Computed values

compound, space group, system, theory, remark, result
tetragonal zircon BVO, I41/amd, free carriers (electrons), HSE06 + SOC, -, maximum PF/τ at 300 K 22 ×10¹⁰ W/(m K² s); maximum PF/τ at 600 K 39 ×10¹⁰ W/(m K² s); maximum PF/τ at 900 K 47 ×10¹⁰ W/(m K² s)
MgInRhO4, P4122, for T = 600 K, r2SCAN, -, lattice thermal conductivity κ_L in the a direction 9.9 W/m·K; lattice thermal conductivity along the b axis 9.9 W/m·K; κ_ph ∥ c 12 W/m·K
MgMoF6, R-3, -, r2SCAN+U, -, E_f -3.17 eV per atom
La3NiGaS7, P63, -, r2SCAN, -, highest phonon frequency ω_max 386 1/cm; frequency of the highest longitudinal optical (LO) mode at the Γ point 386 1/cm; average phonon frequency ⟨ω⟩ 187 1/cm; θ_D (from mean phonon frequency) 359 K; largest phonon band gap 31 1/cm; zero-point energy 34.8 meV/atom
Sr3GeO, Pnma, -, r2SCAN+rVV10, without LO-TO splitting, highest phonon wavenumber at q = 0 (without LO–TO splitting) 371 1/cm
silver nitrate, R3c, p-type transport, r2SCAN + SOC, -, maximum PF/τ at 300 K 22 ×10¹⁰ W/(m K² s); maximum PF/τ at 600 K 28 ×10¹⁰ W/(m K² s); maximum PF/τ at 900 K 26 ×10¹⁰ W/(m K² s)
GeSiO4, P3121, -, r2SCAN, -, thermal expansion coefficient along the a axis at 300 K 10.4 ×10⁻⁶ K⁻¹; α_b (300 K) 10.4 ×10⁻⁶ K⁻¹; c-axis CTE at 300 K 2.7 ×10⁻⁶ K⁻¹
sanbornite (barium disilicate), -, free carriers (electrons), r2SCAN + SOC, -, Seebeck coefficient S at T = 900 K and doping concentration 1e+18 cm⁻³ -539 uV/K; Seebeck coefficient S at T = 900 K and doping concentration 1e+19 cm⁻³ -343 uV/K; Seebeck coefficient S at T = 900 K and doping concentration 1e+20 cm⁻³ -158 uV/K
CaAg8Zn4, I4/mmm, -, r2SCAN, -, unscreened plasma energy ħω_pl 6.7 eV; square root of the mean-square Fermi velocity 0.97 ×10⁶ m/s; electronic density of states N(E_F) for both spin directions 0.31 per eV per atom; dimensionless electron–phonon coupling (EPC) strength λ 0.31; λ_tr 0.31; phonon energy at which the cumulative transport electron-phonon coupling reaches half its total 11 meV
tetragonal ZrOS, P4/nmm, -, r2SCAN, -, minimum zirconium–oxygen bond distance d_min 2.19 Å; minimum zirconium–sulfur bond distance d_min 2.76 Å
6H-perovskite Ba3CaSb2O9, -, p-type transport, r2SCAN + SOC, "The holes are so heavy that they may hop rather than move in bands, which the calculation assumes", Seebeck coefficient S at T = 300 K and doping concentration 1e+18 cm⁻³ 740 uV/K; Seebeck coefficient S at T = 300 K and doping concentration 1e+19 cm⁻³ 542 uV/K; Seebeck coefficient S at T = 300 K and doping concentration 1e+20 cm⁻³ 347 uV/K; Seebeck coefficient S at T = 300 K and doping concentration 1e+21 cm⁻³ 162 uV/K
SrV2O(PO4)2, Pnma, -, r2SCAN+U, -, rms vibrational amplitude of strontium along a single axis at T = 0 K 0.043 Å; rms vibrational amplitude of vanadium along a single axis at T = 0 K 0.038 Å; rms vibrational amplitude of phosphorus along a single axis at T = 0 K 0.040 Å; rms vibrational amplitude of oxygen along a single axis at T = 0 K 0.060 Å
MgSiAsP, I212121, -, HSE06 + SOC, -, "undoped a-axis Seebeck coefficient at 900 K -441 uV/K; thermopower S (undoped, b direction, 900 K) -443 uV/K; undoped thermopower at 900 K with ∇T along c -428 uV/K"
TbCu4Al8, I4/mmm, -, r2SCAN, -, resistivity ρ at 300 K 13.0 μΩ·cm
CaAgScS3, P21/m, -, r2SCAN, -, highest infrared-active longitudinal optical mode frequency 349 1/cm
FeGa2Se4, P-42m, -, r2SCAN and PBEsol+U, -, highest longitudinal piezoelectric constant e 0.03 C/m²; maximum d_33 over all directions 0.3 pC/N; maximum shear piezoelectric coefficient d 2.5 pC/N; unsigned hydrostatic piezo coefficient d_h 0.0 pC/N; longitudinal piezoelectric g constant maximised over direction 2.9 mV m/N; max. thickness-mode k² 0.0 %